First-principles data

[HSE06 on r2SCAN+rVV10 geometries] wurtzite AlN with Hf on 12.5% of the cation sites and compensating vacancies on 4.17% of the cation sites, stress-free, one quasi-random Al40Hf6N48 cell (remark: this method missed its lab check): calculated band gap (counting any defect levels) = 4.0 eV
[HSE06 on r2SCAN+rVV10 geometries] polar Pca2₁ phase of ZrO2 with 12.5 cat.% Y and compensating vacancies on 3.12% of O sites, (111) film, 0% epitaxial strain, one Zr28Y4O62 SQS supercell (remark: not checked against measurements; a more distorted form of the stress-free polar phase is lower): calculated band gap (counting any defect levels) = 5.0 eV
[HSE06 on r2SCAN+rVV10 geometries] polar Pca2₁ phase of ZrO2 with 3.12 cat.% Mg and compensating vacancies on 1.56% of O sites, (001) layer, -3% biaxial strain, one quasi-random Zr31MgO63 structure, lowest polarization-inversion path found with no constraint on the path, 32 formula units: calculated band gap (at the transition state) = 5.2 eV
[DFT-PBEsol] Pca2₁ HfO2 with Gd on 6.25% and Ta on 6.25% of the cation sites, unstressed, disorder represented by a single Hf28Gd2Ta2O64 quasirandom cell (remark: not checked against measurements; 4f levels left out): calculated band gap (counting any defect levels) = 3.7 eV
[HSE06 on r2SCAN+rVV10 geometries] P42/nmc tetragonal HfO2 containing 12.5% titanium on the metal sites, film constrained in plane to the (001) net of the polar phase, biaxially strained by +2%, own lowest-energy orientation, alloy modeled by one Hf28Ti4O64 SQS (remark: not checked against measurements; the tetragonal cell is distorted, and is tetragonal only on average): calculated band gap (counting any defect levels) = 5.0 eV
[HSE06 on r2SCAN+rVV10 geometries] monoclinic (P21/c) HfO2 with Sc on 6.25% of the cation sites and Nb on 6.25% of the cation sites, stress-free, one quasi-random Hf28Sc2Nb2O64 cell (remark: not checked against measurements): calculated band gap (counting any defect levels) = 4.6 eV
[HSE06 on r2SCAN+rVV10 geometries] ML MoS2/ML Ga2S3 vdW heterostructure (Ga2S3 in the polar α-In2Se3 phase), commensurate 2×2/√3×√3 heterobilayer, twist angle 30°, strain applied to the polar layer, whose dipole points at MoS2 on its 4-fold coordinated face (remark: not checked against measurements): calculated band gap = 1.9 eV
[DFT-PBEsol] Si-doped monoclinic HfO2 (P21/c) with 6.25% of cation sites substituted, film constrained in plane to the (111) net of the polar phase, biaxially strained by 0%, own lowest-energy orientation, alloy modeled by one Hf30Si2O64 SQS (remark: not checked against measurements; the monoclinic phase is strongly distorted): calculated band gap (counting any defect levels) = 4.3 eV
[r2SCAN+rVV10] LaAlO3 (perovskite), film orientation: (001), biaxial strain: +2%, space group: Imma, No. 74 (remark: not checked against measurements): calculated band gap = 3.9 eV
[DD-PBE0 on r2SCAN+rVV10 geometries] 4-formula-unit SrTiO3 perovskite supercell with 3 Ba substituted for Sr, lowest arrangement found, (111) film at 0% biaxial strain, space group Pm (remark: not checked against measurements; for one orientation of the dopants): calculated band gap = 3.7 eV
[HSE06 on r2SCAN+rVV10 geometries] (Zn, Zr)-codoped AlN in the rocksalt structure (8.33% and 8.33% of cation sites, respectively), unstressed, disorder represented by a single Al40Zn4Zr4N48 quasirandom cell (remark: this method missed its lab check): calculated band gap (counting any defect levels) = 3.0 eV
[DFT (LDA)] rutile TiO2 supercell (8 formula units) containing 1 oxygen vacancy and 2 Al substituting for Ti, most energetically favorable configuration examined, (001) film with +2% biaxial misfit strain, symmetry Cm (remark: not checked against measurements): calculated band gap = 2.1 eV